At the MACE-MPA-0 (machine-learned potential) level, Ba4HfSnNb2O12 (P4/mmm) shows a bulk elastic modulus of 140 GPa.
At the HSE06@PBE level, spinel Sn<sub>3</sub>N<sub>4</sub> (Fd-3m, No. 227) shows a calculated band gap of 1.6 eV. Experimentally, Sn3N4 (Fd-3m) has a band gap of 1.6 eV (γ, spinel, direct, approximate).
At the PBEsol level, InGaAl2O6 (#146) (-3.6% (10-10) biaxial strain, out-of-plane dimension fixed) shows an average nearest-neighbour interatomic distance of 1.863 angstrom, a shortest Ga–neighbor distance in the first coordination shell of 1.877 angstrom and a longest Ga bond length in the first coordination shell of 2.081 angstrom.
At the PBEsol level, RhCo4 (R-3m) (remark: doubtful) shows a density of states N(E) averaged over approximately E<sub>F</sub> ± 0.2 eV of 1.169 states/eV per atom and a spin polarisation near the Fermi level of -51.27 %.
At the PET-OMat-S (machine-learned potential) level, hexagonal LiNiGa (P-62m, No. 189) shows a G<sub>H</sub> of 32.45 GPa, a Young's modulus (Voigt–Reuss–Hill average) of 86.27 GPa, an elastic constant C<sub>11</sub> of 159.9 GPa, an elastic constant C<sub>12</sub> of 61.26 GPa, an elastic constant C<sub>13</sub> of 46.15 GPa and an elastic constant C<sub>33</sub> of 135.7 GPa.
At the HSE06@PBE level, monoclinic PbMg<sub>5</sub>S<sub>3</sub>Se<sub>3</sub> (Cm, No. 8) (at 8 GPa) shows a calculated min. direct gap of 2.619 eV.
At the PET-OMat-S (machine-learned potential) level, trigonal ZnS (P3m1, No. 156) (+2.4% biaxial strain in the (0001) plane, other dimensions held) shows a strain energy of 11.68 meV atom⁻¹ and a mean in-plane stress σ<sub>∥</sub> (positive = tensile) of 3.653 GPa.
According to PBEsol, Li3Ge (Fm-3m) (remark: doubtful) has a lattice constant a of 6.159 angstrom and an average nearest-neighbour interatomic distance of 2.667 angstrom.
According to LDA, stishovite (SiO<sub>2</sub>) has a directionally averaged hole effective mass (harmonic mean) of 1.223 mₑ.
According to SevenNet-l3i5+D3(BJ) (machine-learned potential), orthorhombic Na<sub>2</sub>PbO<sub>2</sub> (P2<sub>1</sub>2<sub>1</sub>2<sub>1</sub>, No. 19) has a G<sub>H</sub> of 17.60 GPa, a Young's modulus (Voigt–Reuss–Hill average) of 42.19 GPa, a Poisson's ratio (Voigt–Reuss–Hill average) of 0.199, a longitudinal acoustic velocity (polycrystalline average) of 2.853 km/s, a v<sub>t</sub> (polycrystal) of 1.750 km/s and a Debye temperature Θ<sub>D</sub> from the average sound velocity of 226.0 K.
At the LDA level, tetragonal Pb<sub>5</sub>S<sub>3</sub>Te<sub>2</sub> (I4/mmm, No. 139) (-0.75% biaxial strain in the (110) plane) shows a volume per atom of 28 A^3/atom.
At the r²SCAN level, Sn2Ge5Pb (R3m) shows a heat of formation of 0.1 eV atom⁻¹.